GGA-PBEsol predicts that the (11-20) surface of GaVC2 in P63mc (5.0 Å film) has a surface energy γ of 2.1 J m-2.
GGA-PBE predicts that NbSSe in P-3m1 (remark: doubtful) has a density of states within about 0.4 eV of the Fermi energy of 0.675 states/eV per atom.